When indium gallium antimonide (In2GaSb3) (P-3m1) is calculated with MACE-MPA-0 (machine-learned potential), the shear modulus (Hill average) is 18.28 GPa, the Young's modulus (Hill average) is 48.55 GPa, the elastic constant C11 is 70.91 GPa, the elastic constant C12 is 28.89 GPa, the elastic constant C13 is 40.87 GPa and the elastic constant C33 is 59.63 GPa.
We ran PBEsol on scandium aluminum oxide (ScAlO3) (R3c) (-3.6% uniaxial strain along [0001], other dimensions held) (remark: without LO-TO splitting) and found that its highest zone-center phonon frequency is 741 cm-1.
We ran PBE0@PBE on ZnCd2F2Br4 (P4/mmm) and found that its calculated band gap is 3.24 eV.
We ran r2SCAN on TlNiAsO4 (C2/c) and found that its net magnetic moment is 0.00 μB/atom.